Compound; Symmetry; Case; Method; Remark; Formation energy [eV]
wurtzite SiC; -; Liᵢ⁰ defect, 36-atom cell, C-rich; MS2; doubtful: it includes the strain energy of another functional's geometry; 3.50
NaHS; P21/m; neutral H interstitial, 36-atom cell, from the pure elements; LAK; doubtful: it includes the strain energy of another functional's geometry; 2.14
tetragonal BaSc₄Si₃; No. 123; Siᵢ⁰ defect, 32-atom cell, from the pure elements; DFT (PBE); -; -1.25
wurtzite SiGe; -; Arᵢ⁰ defect, 36-atom cell, Si-rich; SevenNet-l3i5 (machine-learned potential); -; 0.93
CuGeAs; F-43m; neutral N interstitial, 24-atom cell, from the pure elements; PET-OMAD-S (machine-learned potential); -; 1.28
rhombohedral GeSb₂Te₄; No. 160; V_Sb⁰ defect (site 2 of 2), 28-atom cell, from the pure elements; DFT (LDA); -; 0.86
BiSbTe₃; -; Te_Sb⁰ defect in a sheet, 20-atom cell, from the pure elements; PBE+D3(BJ); -; 1.04
trigonal Mo₂Se₃Te; No. 156; Se_Te⁰ defect, 24-atom cell, from the pure elements; MACE-MPA-0 (machine-learned potential); doubtful: it includes the strain energy of another functional's geometry; -0.82
MgCd4ZnS6; P3m1; neutral S vacancy (site 2 of 6), 36-atom cell, from the pure elements; DFT (PBEsol); -; 2.52
trigonal HfZr₂CN₂; No. 164; V_C⁰ defect, 24-atom cell, from the pure elements; DFT (PBE); doubtful: it includes the strain energy of another functional's geometry; 1.63
tetragonal Sn₃Ge; No. 115; V_Ge⁰ defect, under -1.6% of biaxial strain in the (001) plane, 32-atom cell, Ge-rich; PET-MAD-S 1.6 (machine-learned potential); -; 1.59
triclinic HfTiSiGe; No. 1; V_Ge⁰ defect (next to 3 Hf, 2 Si and 4 Ti), 32-atom cell, from the pure elements; SevenNet-l3i5 (machine-learned potential); -; 1.86
trigonal MgCdZn₂O₄; No. 156; Mg_Zn⁰ defect (site 2 of 2), 32-atom cell, from the pure elements; AM05; doubtful: it includes the strain energy of another functional's geometry; -2.42
NaLiTa2O6; R3; neutral Ta vacancy (site 1 of 2), 40-atom cell, from the pure elements; DFT (PBE); doubtful; 17.93
orthorhombic HgO; -; Hgᵢ⁰ defect, 32-atom cell, Hg-rich; PET-MAD-S 1.6 (machine-learned potential); doubtful: it includes the strain energy of another functional's geometry; 2.74
monoclinic Ge₃Si₃N₈; No. 5; V_Si⁰ defect (site 1 of 2), 28-atom cell, from the pure elements; DFT (PBE); doubtful: it includes the strain energy of another functional's geometry; 10.11
monoclinic BiSbS₃; No. 5; V_S⁰ defect (next to 1 Bi and 1 Sb), 30-atom cell, from the pure elements; DFT (PBEsol); -; 0.74
ScInAl2N4; I-4; neutral N vacancy, 32-atom cell, from the pure elements; DFT (LDA); doubtful: it includes the strain energy of another functional's geometry; 4.28
2H-MoTe₂; No. 194; Teᵢ⁰ defect, 24-atom cell, Te-rich; SevenNet-0 (machine-learned potential); doubtful: it includes the strain energy of another functional's geometry; 2.15
Bi₃SbTe₆; -; Te_Bi⁰ defect (site 1 of 3) in a sheet, 20-atom cell, from the pure elements; PET-OMat-S (machine-learned potential); -; 1.08
rhombohedral La₂SbBi; No. 166; Bi_Sb⁰ defect, 28-atom cell, from the pure elements; DFT (PBEsol); -; 0.39
In4PAs2Sb; Cmmm; neutral Sb vacancy, 32-atom cell, from the pure elements; DFT (PBEsol); -; -0.17
orthorhombic InGaAsBi; No. 25; V_Bi⁰ defect, under +2.4% of biaxial strain in the (100) plane ({100} on the underlying tetragonal axes), 32-atom cell, from the pure elements; RPBE+D3; doubtful: it includes the strain energy of another functional's geometry; 1.26
WNbSe3Te; P3m1; neutral W vacancy, 24-atom cell, from the pure elements; PET-OMat-S (machine-learned potential); doubtful: it includes the strain energy of another functional's geometry; 2.68
hexagonal HfTaN₂; No. 187; Hᵢ⁰ defect, 36-atom cell, from the pure elements; PET-MAD-S 1.6 (machine-learned potential); -; 0.58
monoclinic Ge₃Si₂; No. 8; V_Si⁰ defect (site 3 of 4), 30-atom cell, Si-rich; DFT (LDA); doubtful: it includes the strain energy of another functional's geometry; 3.55
Y2TaNbO8; P2; neutral Nb-on-Y antisite (site 2 of 2), 24-atom cell, from the pure elements; MACE-MPA-0 (machine-learned potential); -; 4.82
GeAsSe; -; V_As⁰ defect in a sheet, 24-atom cell, from the pure elements; r²SCAN+D3(BJ); doubtful: it includes the strain energy of another functional's geometry; 1.95
rhombohedral GeSe; -; Cuᵢ⁰ defect, 32-atom cell, Se-rich; DFT (LDA); doubtful: it includes the strain energy of another functional's geometry; 1.31
rutile GeO₂; -; Oᵢ⁰ defect, under -2% of biaxial strain in the (001) plane, 24-atom cell, Ge-rich; PET-OMat-S (machine-learned potential); -; 6.35
B2 MnPd; -; V_Mn⁰ defect, 32-atom cell, Mn-rich; DFT (r2SCAN); -; 1.64
hexagonal H₄PF; No. 186; V_F⁰ defect, 36-atom cell, from the pure elements; PBE+D3; doubtful: it includes the strain energy of another functional's geometry; 5.38